Simulation summary

compound & symmetry & system & experimental value & functional & remark & surface energy γ [J m⁻²] \\
\hline
Zn$_{2}$SSe (11$\bar{2}$0) & R3m, No. 160 & 4.0 Å slab & - & PET-OMat-S+D3(BJ) (machine-learned potential) & - & 0.5 \\
low-temperature Sn$_{2}$Ni$_{3}$ (001) & - & 12.3 Å slab & - & PET-OMat-S (machine-learned potential) & - & 1.2 \\
AlInMgO$_{4}$ (11$\bar{2}$0) & R3m, No. 160 & 4.9 Å slab & - & PBEsol & - & 1.4 \\
pseudobrookite Ti$_{2}$MgO$_{5}$ (001) & - & 10.1 Å slab & - & SevenNet-0 (machine-learned potential) & - & 1.0 \\
Al$_{2}$CO (11$\bar{2}$0) & P$\bar{6}$m2, No. 187 & 3.4 Å slab & - & LDA & - & 1.4 \\
AuCuSn2 & P-3m1 & (11-20) surface, 8.6 Å film & - & PET-MAD-S 1.6 (machine-learned potential) & - & 0.9 \\
ZnCd$_{2}$MgTe$_{4}$ (010) & Cm, No. 8 & 9.2 Å slab & - & PBE & - & 0.2 \\
L10 GaMn (110) & - & 7.7 Å slab & - & AM05 & doubtful: it includes the strain energy of another functional's geometry & 1.9 \\
AlNO$_{4}$ (100) & I$\bar{4}$, No. 82 & 9.2 Å slab & - & PBE+D3 & - & -0.6 \\
MoNbAs$_{4}$ (100) & C2/m, No. 12 & 16.8 Å slab & - & PBE & - & 0.2 \\
MoFeSi$_{2}$ (100) & P2$_{1}$, No. 4 & 9.3 Å slab & - & PBE & doubtful: it includes the strain energy of another functional's geometry & 2.6 \\
hcp Pb & P63/mmc & (0001) surface, 14.9 Å film & Pb (Fm-3m): mean surface energy = 0.62 J/m² (high temperature, printed temperature unit doubtful) & SCAN & doubtful: it includes the strain energy of another functional's geometry & 0.4 \\
SnPd$_{2}$Ge (100) & Pmn2$_{1}$, No. 31 & 7.1 Å slab & - & LDA & - & 1.4 \\
Ca2SbCl & P3m1 & (11-20) surface, 9.2 Å film & - & PET-MAD-S 1.6 (machine-learned potential) & - & 0.5 \\
Co$_{2}$Fe$_{2}$Mn (010) & Imm2, No. 44 & 5.2 Å slab & - & PBEsol & doubtful & 3.3 \\
VTiSi$_{4}$ (010) & Amm2, No. 38 & 8.7 Å slab & - & PBE & - & 1.7 \\
Ti2CN & P4/mmm & (110) surface, 4.2 Å film & - & PET-OMat-S (machine-learned potential) & - & 1.5 \\
PbBaSSe (11$\bar{2}$0) & R3m, No. 160 & 6.8 Å slab & - & SevenNet-0 (machine-learned potential) & - & 0.5 \\
TaTiSi$_{4}$ (110) & F222, No. 22 & 8.3 Å slab & - & optB88-vdW & doubtful: it includes the strain energy of another functional's geometry & 2.5 \\
NiFeMn (11$\bar{2}$0) & P3m1, No. 156 & 6.1 Å slab & - & PBE & doubtful: it includes the strain energy of another functional's geometry & 2.9 \\
TiTa2 & P-3m1 & (0001) surface, 14.1 Å film & - & PBE & doubtful: it includes the strain energy of another functional's geometry & 2.7 \\
NiCdZnSn & P3m1 & (11-20) surface, 6.3 Å film & - & SevenNet-l3i5 (machine-learned potential) & - & 0.7 \\
L12 TiNi3 & Pm-3m & (111) surface, 8.2 Å film & - & LDA & doubtful: it includes the strain energy of another functional's geometry & 2.6 \\
AlNi (10$\bar{1}$0) & R$\bar{3}$m, No. 166 & 6.2 Å slab & - & PET-OMat-S (machine-learned potential) & - & 1.3 \\